Simulation summary

We ran LDA on a neutral Sb interstitial in InGa2AsSb2 in P3m1 (24-atom cell, from the pure elements) (remark: doubtful: it includes the strain energy of another functional's geometry) and found that its defect formation energy is 2.9 eV.
We ran PBEsol on the (001) surface plane of orthorhombic Sc₂InN₃ in Immm (film thickness 4.8 Å) and found that its work function is 3.7 eV.
We ran PBE on a Hf_{Zr} center in hexagonal ZrTaAlC in P-6m2 (dopant: Hf, 25%) and found that its density of states within about 0.4 eV of the Fermi level is 0.340 states/eV per atom.
When tetragonal TaRuNiAl in P4mm is calculated with PET-OMat-S (machine-learned potential), the bulk modulus is 192 GPa.
We ran PBEsol on the (001) surface plane of orthorhombic TiO₂ in Pnma (film thickness 13.5 Å) and found that its surface energy is 0.8 J/m2. As measured, TiO2 (rutile, P42/mnm) has a mean surface energy of 2.2 J/m² (anhydrous surface).
When tetragonal SrTiO₃ in I4/mcm is calculated with LDA (remark: doubtful: it includes the strain energy of another functional's geometry), the energy of formation is -3.6 eV/atom. In experiments on SrTiO3 (Pm-3m), the formation enthalpy is -398.9 kcal/mol.
We ran PBE on 1H-CaAlSi in P-6m2 and found that its density of states within about 0.2 eV of the Fermi level is 0.337 states/eV per atom and its mean Fermi velocity is 6.630 10⁵ m/s.
When the (100) surface plane of tetragonal TiMoN in I-4m2 (film thickness 4.2 Å) is calculated with PBEsol, the calculated band gap is 0.0 eV.
When the (100) surface plane of orthorhombic TiSi in Cmmm (film thickness 7.2 Å) is calculated with PET-OMAD-S (machine-learned potential), the surface energy is 1.6 J/m2.
We ran r2SCAN on the (110) surface of AgNiCuAl in P4mm (8.2 Å film) (remark: doubtful: it includes the strain energy of another functional's geometry) and found that its surface energy is 1.4 J/m2.
When the (100) surface of In2S2Se in C2 (9.9 Å film) is calculated with rVV10, the electron affinity is 5.2 eV.
When a neutral Mo-on-Ta antisite (site 1 of 2) in TaMoN2 in P3m1 (32-atom cell) is calculated with PBEsol, the density of states within about 0.4 eV of the Fermi level is 0.380 states/eV per atom.
We ran LDA on a Zr_{Nb} center in trigonal TaNbCN in P3m1 (dopant: Zr, 25%) and found that its density of states within about 0.4 eV of the Fermi level is 0.385 states/eV per atom.
We ran PBE on a Ge_{Sn} center in monoclinic HfSn₂SiO₈ in C2/m (site fraction 1/6) and found that its lattice constant a is 9.184 Å, its lattice constant b is 6.189 Å, its lattice constant c is 4.701 Å, its mean distance from the doped site to its 6 nearest neighbours is 1.954 Å and its change in volume per atom is -2.074 %.
When the (100) surface plane of tetragonal PVO₄ in I-4 (film thickness 10.5 Å) is calculated with WC, the largest spin moment on one atom is 1.917 μB.
We ran MACE-MPA-0 (machine-learned potential) on a C_{N} center in monoclinic Ca₂AuN in P2₁/m (site fraction 1/8) and found that its substitution energy is 3.4 eV.